With LDA, we obtain for a sheet of InSn2SbSe5 (space group Cmc2_1) (1-layer slab) an E_vac − E_VBM of 5.0 eV.